Calculated properties

the reaction CNH* → NH* + C* on Si-terminated hexagonal MoSi2(10-11) by harmonic transition-state theory on RPBE//rev-vdW-DF2 -> log10 of the forward rate constant in s⁻¹ (200 °C) -0.6, log10 of the forward rate constant in s⁻¹ (300 °C) 1.9, log10 of the forward rate constant in s⁻¹ (400 °C) 3.6, log10 of the backward rate constant in s⁻¹ (300 °C, per site at unit coverages) -4.1
reaction Ir(EtCp)* → Ir* + (EtCp)* on Ir(211) by harmonic transition-state theory on r²SCAN+rVV10//rev-vdW-DF2 (remark: the same calculation in rev-vdW-DF2 missed its lab check on barriers; the saddle has no imaginary mode on a rigid slab; the barrier may be too low, as DFT didn't follow the whole path; a much lower path may exist) -> log10 of the forward rate constant in s⁻¹ (200 °C) -1.3, log10 of the forward rate constant in s⁻¹ (300 °C) 1.3, log10 of the forward rate constant in s⁻¹ (400 °C) 3.1, log10 of the backward rate constant in s⁻¹ (300 °C, per site at unit coverages) 1.9
the reaction CHCCHCCCHCHO* + O* → CHCCHCCCHCO* + OH* on Ru(10-11) by harmonic transition-state theory on r²SCAN+rVV10//rev-vdW-DF2 (remark: the same calculation in rev-vdW-DF2 missed its lab check on barriers; a lower path, on which other bonds change too, may exist; the barrier may be far too high, as the path may not begin at the reactant's lowest pose) -> log10 of the forward rate constant in s⁻¹ (200 °C, per site at unit coverages) -4.1, log10 of the forward rate constant in s⁻¹ (300 °C, per site at unit coverages) -1.2, log10 of the forward rate constant in s⁻¹ (400 °C, per site at unit coverages) 0.9, log10 of the backward rate constant in s⁻¹ (300 °C, per site at unit coverages) -2.2
the reaction CN* → C* + N* on Rh(211) by harmonic transition-state theory on optB88-vdW//rev-vdW-DF2 (remark: the same calculation in rev-vdW-DF2 missed its lab check on barriers) -> log10 of the forward rate constant in s⁻¹ (200 °C) -4.0, log10 of the forward rate constant in s⁻¹ (300 °C) -1.1, log10 of the forward rate constant in s⁻¹ (400 °C) 1.0, log10 of the backward rate constant in s⁻¹ (300 °C, per site at unit coverages) -0.7
loss of one H atom from adsorbed CH₃OH to the Mo(321) surface, leaving CH₃O* and H* by harmonic transition-state theory on optB88-vdW//rev-vdW-DF2 (remark: the same calculation in rev-vdW-DF2 missed its lab check on barriers) -> log10 of the forward rate constant in s⁻¹ (200 °C) 11.5, log10 of the forward rate constant in s⁻¹ (300 °C) 11.8, log10 of the forward rate constant in s⁻¹ (400 °C) 12.0, log10 of the backward rate constant in s⁻¹ (300 °C, per site at unit coverages) -4.6, log10 of the reaction probability per collision from the gas (300 °C) 0.0
the reaction MoO(NH)(OH)* → MoO(NH)* + OH* on Mo/N-terminated β-Mo2N(001) by harmonic transition-state theory on r²SCAN+rVV10//rev-vdW-DF2 (remark: the same calculation in rev-vdW-DF2 missed its lab check on barriers; the program warned about an electronic state) -> log10 of the forward rate constant in s⁻¹ (200 °C) 7.5, log10 of the forward rate constant in s⁻¹ (300 °C) 8.5, log10 of the forward rate constant in s⁻¹ (400 °C) 9.1, log10 of the backward rate constant in s⁻¹ (300 °C, per site at unit coverages) 8.0
reaction chain-C6* → CCCCC* + C* on Al-terminated γ-TiAl(110), chain-C6: a chain of bare carbon atoms by harmonic transition-state theory on optB88-vdW//rev-vdW-DF2 (remark: the same calculation in rev-vdW-DF2 missed its lab check on barriers; the surface itself rearranges; a much lower path may exist) -> log10 of the forward rate constant in s⁻¹ (200 °C) -1.1, log10 of the forward rate constant in s⁻¹ (300 °C) 1.5, log10 of the forward rate constant in s⁻¹ (400 °C) 3.2, log10 of the backward rate constant in s⁻¹ (300 °C, per site at unit coverages) -1.0
the reaction Co(EtCp)2* + H* → Co(EtCp)* + EtCpH* on Si-terminated CoSi2(111), EtCpH: 1-ethylcyclopentadiene by harmonic transition-state theory on RPBE//rev-vdW-DF2 (remark: the path may rise further; only an estimate, as no saddle converged) -> log10 of the forward rate constant in s⁻¹ (200 °C, per site at unit coverages) -11.0, log10 of the forward rate constant in s⁻¹ (300 °C, per site at unit coverages) -6.7, log10 of the forward rate constant in s⁻¹ (400 °C, per site at unit coverages) -3.7, log10 of the backward rate constant in s⁻¹ (300 °C, per site at unit coverages) -9.3
the reaction CH2OH* → CH2* + OH* on Si-terminated PtSi(011) (axes b < a < c) by harmonic transition-state theory on RPBE//rev-vdW-DF2 -> log10 of the forward rate constant in s⁻¹ (200 °C) 5.1, log10 of the forward rate constant in s⁻¹ (300 °C) 6.4, log10 of the forward rate constant in s⁻¹ (400 °C) 7.3, log10 of the backward rate constant in s⁻¹ (300 °C, per site at unit coverages) -2.3
surface reaction CNH₂* → CNH* + H* on the Si-terminated MnP-type RhSi(011) surface (axes b < a < c) by harmonic transition-state theory on r²SCAN+rVV10//rev-vdW-DF2 (remark: the same calculation in rev-vdW-DF2 missed its lab check on barriers) -> log10 of the forward rate constant in s⁻¹ (200 °C) 3.0, log10 of the forward rate constant in s⁻¹ (300 °C) 4.8, log10 of the forward rate constant in s⁻¹ (400 °C) 6.0, log10 of the backward rate constant in s⁻¹ (300 °C, per site at unit coverages) 4.3
H atom transfer from adsorbed CH₃CH to the Al-terminated RuAl(100) surface, leaving CH₂CH* by harmonic transition-state theory on RPBE//rev-vdW-DF2 -> log10 of the forward rate constant in s⁻¹ (200 °C) 3.8, log10 of the forward rate constant in s⁻¹ (300 °C) 5.4, log10 of the forward rate constant in s⁻¹ (400 °C) 6.5, log10 of the backward rate constant in s⁻¹ (300 °C, per site at unit coverages) 4.6
NH₃* dissociation to NH₂* + H* on the Al₃Sc(111) surface exposing both Al and Sc by harmonic transition-state theory on RPBE//rev-vdW-DF2 -> log10 of the forward rate constant in s⁻¹ (200 °C) -1.1, log10 of the forward rate constant in s⁻¹ (300 °C) 1.1, log10 of the forward rate constant in s⁻¹ (400 °C) 2.7, log10 of the backward rate constant in s⁻¹ (300 °C, per site at unit coverages) -0.8, log10 of the reaction probability per collision from the gas (300 °C) -8.9